4H-SiC, oxygen in an interstitial position adjacent to boron on the silicon site, 4H polytype, charge -1, Cs symmetry, atom: the defect's O, with 1 C and 1 B as neighbours by DFT (r2SCAN) => valence angle ∠(C–O–B) 136 deg